DFT results

At the SCAN0 level, GaAlN2 (P4/mmm) shows a calculated band gap of 3.56 eV.

According to DFT (PBEsol), HfZrTi<sub>2</sub>As<sub>2</sub> (I4mm) (at 10 GPa) has a volume of 16.0 Å³/atom.

At the AM05 level, BaSrMg (Imma) shows a density of states within about 0.2 eV of the Fermi level of 1.362 states/eV per atom.

At the SevenNet-0 (machine-learned potential) level, Ca<sub>2</sub>Pd<sub>4</sub>SiGeBi<sub>2</sub> (Amm2) (remark: without LO-TO splitting) shows a highest zone-center phonon frequency of 348 cm-1.

According to r²SCAN+rVV10, SnGe<sub>3</sub>Si (Imm2) has a volume of 24.2 Å³/atom.

At the MACE-MPA-0 (machine-learned potential) level, Hf<sub>3</sub>CN (R3m) shows a shear modulus (Hill average) of 98.82 GPa, a Young's modulus (Hill average) of 252.3 GPa, an elastic constant C11 of 368.5 GPa, an elastic constant C12 of 114.2 GPa, an elastic constant C13 of 97.26 GPa and an elastic constant C33 of 340.8 GPa.

At the DFT (PBEsol) level, CoCuSn<sub>2</sub> (P-3m1) shows a density of states within about 0.4 eV of the Fermi level of 0.645 states/eV per atom and a highest zone-centre vibration of the computed cell of 250.7 cm⁻¹.

According to DFT (PBEsol), In4AlAs5 (Imm2) has an elastic Debye temperature of 257.9 K.

At the DFT (r2SCAN) level, A15 Nb3Pt (Pm-3n) shows a density of states within about 0.4 eV of the Fermi level of 1.068 states/eV per atom, a shear modulus (Hill average) of 90.75 GPa, a Young's modulus (Hill average) of 239.0 GPa, an elastic constant C11 of 402.8 GPa, an elastic constant C12 of 125.2 GPa and an elastic constant C44 of 67.84 GPa.

At the DFT (LDA) level, SeF<sub>4</sub> (P2<sub>1</sub>) (at 0.5 GPa) shows a calculated smallest direct gap of 4.229 eV.

According to HISS, TiIr5P (P4/mmm) has a volume of 14.0 Å³/atom.

At the optPBE-vdW level, Ag<sub>2</sub>AuIn (P4/mmm) shows a lowest optical phonon at the zone centre (negative if imaginary) of 60.86 cm⁻¹.

At the r²SCAN+SOC level, MoTiSiGe<sub>3</sub> (C2) shows a volume of 15.0 Å³/atom.

At the DFT (r2SCAN) level, MgHf2C (R3m) shows a volume of 18.2 Å³/atom.

At the DFT (r2SCAN) level, chalcopyrite CdSnAs<sub>2</sub> (I-42d) (-1.5% biaxial strain in the (100) plane, other dimensions held) (remark: without LO-TO splitting) shows a highest zone-center phonon frequency of 236 cm-1.

At the DFT (PBEsol) level, CaY<sub>2</sub>SnO (P4/mmm) shows an elastic constant C33 of 125.2 GPa, an elastic constant C44 of 48.20 GPa, a Drude plasma energy (mean over directions) of 4.183 eV, a Drude plasma energy (in the basal plane) of 4.217 eV, a Drude plasma energy (along c) of 4.114 eV and a resistivity times mean free path, ρλ (mean over directions) of 12.96 10⁻¹⁶ Ω m².

At the DFT (r2SCAN) level, D019 Fe3Sn (P63/mmc) (+2.4% biaxial strain in the (0001) plane) shows a strain normal to the (0001) plane of -1.491 %.

According to PET-OMat-S (machine-learned potential), WRu<sub>5</sub>Al<sub>4</sub> (P4/mmm) has a lowest optical phonon at the zone centre (negative if imaginary) of 69.24 cm⁻¹.

According to DFT (PBEsol), Ti2RuSi2 (P4/mbm) has a bulk modulus of 186 GPa.

According to DFT (PBEsol), Ag<sub>2</sub>ZnHfTe<sub>4</sub> (I-4) has a formation energy of -0.26 eV/atom.

According to MACE-MPA-0 (machine-learned potential), K2NaAuO (P4/mmm) has a formation energy of -0.84 eV/atom.

According to HSE06+D3(BJ), SbI<sub>3</sub>Br<sub>2</sub>Cl<sub>6</sub> (P-1) (at 1.5 GPa) (remark: without LO-TO splitting) has a highest zone-center phonon frequency of 381 cm-1.

According to MACE-MPA-0 (machine-learned potential), Na<sub>2</sub>OsZnC<sub>6</sub>N<sub>6</sub> (Fm-3m) (remark: without LO-TO splitting) has a highest zone-center phonon frequency of 2164 cm-1.

At the DFT (r2SCAN) level, MgZn<sub>3</sub>SeS<sub>2</sub>Te (Amm2) shows a volume of 23.3 Å³/atom.

According to DFT (PBEsol), Li<sub>2</sub>InGaSe<sub>4</sub> (I-4) (+3% uniaxial strain along [001]) (remark: without LO-TO splitting) has a highest zone-center phonon frequency of 362 cm-1.

According to DFT (PBEsol), CsAg2ScP2O8 (P-3m1) has a mean electron effective mass of 0.45 m_e.

According to DFT (PBEsol), MgZr2Ge (P4/mmm) has a formation energy of -0.34 eV/atom.

According to DFT (PBEsol), MgPb<sub>3</sub>Sn<sub>2</sub>Te<sub>6</sub> (C2/m) has a hole mass (harmonic mean over directions) of 0.127 m_e.

According to optB86b-vdW, Mg<sub>2</sub>AgAu<sub>4</sub> (I4/mmm) has a formation energy of -0.33 eV/atom.

According to DFT (r2SCAN), V<sub>4</sub>C<sub>3</sub> (R-3m) has a density of states within about 0.2 eV of the Fermi level of 0.465 states/eV per atom and an energy relative to the Cmmm structure of -2.81 meV/atom.

According to DFT (r2SCAN), K<sub>5</sub>CuO<sub>4</sub> (C2/m) has a mean distance from the K site to its 4 nearest neighbours of 2.655 Å.

According to vdW-DF3-opt2, SrAg<sub>2</sub>Te<sub>2</sub> (P-3m1) (on the lattice of CaAg2Te2) has a calculated band gap of 0.96 eV.